Simulation summary

| Crystal | Symmetry | Case | experiment | Method | Remark | Result |
|---|---|---|---|---|---|---|
| rock-salt chromium nitride | - | - | a = 4.14 Å (fcc metal lattice, 298 K) | GGA-PBEsol | not the ground state | a 4.048 angstrom |
| ZrAuZn2 | F-43m | (110) surface, 9.1 Å film | - | r²SCAN | - | surface energy 1.3 J m⁻² |
| HgZnSe2 | Pna21 | - | - | GGA-PBEsol | without LO-TO splitting | top zone-centre optical mode 216 cm⁻¹ |
| ordered Ga₀.₆Al₀.₄P₀.₂As₀.₈ | No. 8 | - | - | HSE06 | - | E_f -0.5 eV atom⁻¹ |